DFT results

Al4GeO8 (C2/m); r2SCAN with HSE06 band edges (remark: only lower bounds); n-type doping limit below the CBM 2.10 eV